Calculated properties

Q: What does r2SCAN with spin–orbit coupling give for Mg2Co2Al (space group Immm)?
A: The m_L(Co) with spins along the c direction is 0.064 Bohr magnetons and the orbital magnetic moment of cobalt with spins along the b axis is 0.047 Bohr magnetons.

Task: estimate the r2SCAN+U result for II-Ni4Nb2O9.
Answer: b-axis hole effective mass 2.3 m0, hole effective mass along c 11 m0 and hole effective mass along a 25 m0